Computed values

## gaseous SiHMeCl2, name: dichloro(methyl)silane
B2GP-PLYP-D3(BJ)//ωB97X-D3(BJ) results
remark: not checked against measurements; the ion is at best metastable
VDE (anion): 2.30 eV

## gaseous MoOCl(NMe2), name: chloro(dimethylamido)oxomolybdenum
PBE0-D3(BJ)//ωB97X-D3(BJ) results
remark: not checked against measurements
VDE (anion): 1.37 eV

## gaseous BH(AsH3), name: (arsine)hydridoboron
ωB97M-V//ωB97X-D3(BJ) results
remark: not checked against measurements
vertical detachment energy (VDE) of the structurally rearranged anion: 0.72 eV

## gaseous SeCl(SMe), name: chloro(methanethiolato)selenium
CCSD(T)//ωB97X-D3(BJ) results
remark: not checked against measurements; spin-contaminated
VDE (anion): 2.89 eV

## gaseous CoO2, name: cobalt dioxide
ωB97M-V//ωB97X-D3(BJ) results
remark: not checked against measurements; the double hybrid and the other functionals disagree; spin-contaminated; lacks the spin-orbit correction
VDE (anion): 3.33 eV

## gaseous PtBr4, name: platinum tetrabromide
CCSD(T)//ωB97X-D3(BJ) results
remark: not checked against measurements
VDE (anion): 4.93 eV

## gaseous Co(CO)(NO)(PH3), name: carbonyl(nitrosyl)(phosphine)cobalt
r2SCAN-D4//ωB97X-D3(BJ) results
remark: not checked against measurements; an electronic state is unsure
VDE (anion): 1.67 eV

## gaseous La(iPrCp), name: (isopropylcyclopentadienyl)lanthanum
ωB97M-V//ωB97X-D3(BJ) results
remark: not checked against measurements; spin-contaminated
VDE (anion): 0.56 eV

## gaseous IrOF, name: fluorooxoiridium
ωB97M-V//ωB97X-D3(BJ) results
remark: not checked against measurements; spin-contaminated
VDE (anion): 2.67 eV

## gaseous OEt, name: ethoxyl radical
PBE0-D3(BJ)//ωB97X-D3(BJ) results
remark: not checked against measurements
VDE (anion): 1.62 eV

## gaseous Ru(CO)4(PMe3), name: tetracarbonyl(trimethylphosphine)ruthenium
ωB97M-V//ωB97X-D3(BJ) results
remark: not checked against measurements; the ion is at best metastable
VDE (anion): 1.32 eV

## gaseous S2F2, name: disulfur difluoride
r2SCAN-D4//ωB97X-D3(BJ) results
remark: not checked against measurements
VDE (anion): 3.05 eV

## gaseous CoCp(NH3), name: ammine(cyclopentadienyl)cobalt
r2SCAN-D4//ωB97X-D3(BJ) results
remark: not checked against measurements; a structure keeps a stray imaginary mode; the ion is at best metastable
vertical detachment energy (VDE) of the anion as a loosely bound fragment complex: 1.49 eV

## gaseous MoF5(NCO), name: pentafluoro(isocyanato)molybdenum
ωB97M-V//ωB97X-D3(BJ) results
remark: not checked against measurements; far from the other functionals; a structure keeps a stray imaginary mode
VDE (anion): 4.87 eV

## gaseous SiF4(NMe3), name: tetrafluoro(trimethylamine)silicon
ωB97M-V//ωB97X-D3(BJ) results
remark: not checked against measurements; the ion is at best metastable
vertical detachment energy (VDE) of the anion as a loosely bound fragment complex: 1.50 eV

## gaseous Ir(EtCp)(CO), name: carbonyl(ethylcyclopentadienyl)iridium
r2SCAN-D4//ωB97X-D3(BJ) results
remark: not checked against measurements
VDE (anion): 1.72 eV

## gaseous SOI2, name: diiodooxosulfur
r2SCAN-D4//ωB97X-D3(BJ) results
remark: not checked against measurements; an electronic state is unsure
VDE (anion): 3.87 eV

## gaseous N2O, name: nitrous oxide
B2GP-PLYP-D3(BJ)//ωB97X-D3(BJ) results
remark: not checked against measurements; the ion is at best metastable
VDE (anion): 1.46 eV

## gaseous c-Si5H10, name: cyclopentasilane
r2SCAN-D4//ωB97X-D3(BJ) results
remark: not checked against measurements
VDE (anion): 0.79 eV

## gaseous Mo(MeCp)(NO), name: (methylcyclopentadienyl)(nitrosyl)molybdenum
r2SCAN-D4//ωB97X-D3(BJ) results
remark: not checked against measurements
VDE (anion): 1.57 eV

## gaseous Ti(NEt2), name: (diethylamido)titanium
CCSD(T)//ωB97X-D3(BJ) results
remark: not checked against measurements
VDE (anion): 0.91 eV

## gaseous PdCpF, name: (cyclopentadienyl)fluoropalladium
ωB97M-V//ωB97X-D3(BJ) results
remark: not checked against measurements
VDE (anion): 2.66 eV

## gaseous Co(NMe2), name: (dimethylamido)cobalt
r2SCAN-D4//ωB97X-D3(BJ) results
remark: not checked against measurements
VDE (anion): 1.14 eV

## gaseous MoCpF2, name: (cyclopentadienyl)difluoromolybdenum
r2SCAN-D4//ωB97X-D3(BJ) results
remark: not checked against measurements
VDE (anion): 1.33 eV

## gaseous OsCl4, name: osmium tetrachloride
ωB97M-V//ωB97X-D3(BJ) results
remark: not checked against measurements
VDE (anion): 4.51 eV

## gaseous Ga(Me-amd), name: (N,N'-dimethylacetamidinato)gallium
ωB97M-V//ωB97X-D3(BJ) results
remark: not checked against measurements; the ion is at best metastable
vertical detachment energy (VDE) of the structurally rearranged anion: 0.22 eV

## gaseous MoOCl(NH2), name: amidochlorooxomolybdenum
r2SCAN-D4//ωB97X-D3(BJ) results
remark: not checked against measurements
VDE (anion): 1.41 eV

## gaseous NiI, name: nickel monoiodide
B2GP-PLYP-D3(BJ)//ωB97X-D3(BJ) results
remark: not checked against measurements; the double hybrid and the other functionals disagree; a ground state's spin is unsure; an electronic state is unsure; probably a little low, as the bonds to iodine come out too short
VDE (anion): 0.61 eV

## gaseous RhCp(SMe2), name: (cyclopentadienyl)(dimethyl sulfide)rhodium
B2GP-PLYP-D3(BJ)//ωB97X-D3(BJ) results
remark: not checked against measurements; lacks the spin-orbit correction
VDE (anion): 1.32 eV

## gaseous FeF(CO)2, name: dicarbonylfluoroiron
PBE0-D3(BJ)//ωB97X-D3(BJ) results
remark: not checked against measurements
VDE (anion): 2.35 eV

## gaseous CH2ClBr, name: bromochloromethane
PBE0-D3(BJ)//ωB97X-D3(BJ) results
remark: not checked against measurements; not a one-electron transition, so may not be a spectrum's first strong band
vertical detachment energy (VDE) of the anion as a loosely bound fragment complex: 3.50 eV

## gaseous TaBr, name: tantalum monobromide
ωB97M-V//ωB97X-D3(BJ) results
remark: not checked against measurements
VDE (anion): 1.46 eV